First-principles data

PET-MAD-S 1.6+D3(BJ) (machine-learned potential) gives SiSn (P63mc) (at 1 GPa) a volume per atom of 26.6 Å³/atom.